| Compound | Space group | Case | Method | Result |
|---|---|---|---|---|
| monoclinic AgLiP$_2$S$_6$ | C2 | - | PBEsol | mass density 3.033 g/cc; mean nearest-neighbor separation 2.146 Å; lattice parameter a 11.08 Å; cell length b 6.827 Å; c-axis length 6.605 Å; conventional unit cell angle β 126.0 degrees |
| Sn4Ge2Se3Te3 | P2/m | at 4 GPa | r2SCAN | maximum first-shell bond length around tellurium 3.020 Å; relative volume change -6.639 % |
| rhombohedral Co$_3$Sn$_2$ | R-3m | under biaxial strain of +1.5% in the (0001) plane | PBEsol | magnetic moment 0.25 μB/atom |
| monoclinic C$_2$Ge$_2$Si$_3$Sn | Pm | - | PBE | E$_f$ 0.21 eV per atom |